Computed values

Ni₂Al (P3̄m1, #164) by r²SCAN -> V/N 11.2 Å³/atom